Calculations on sodium lithium bismuth telluride (NaLiBi₂Te₄) (#166) with r²SCAN yield a net moment of 0.00 μB/atom. With r2SCAN+rVV10, we obtain for LiAgO (I4/mmm) a net moment of 0.00 μB/atom.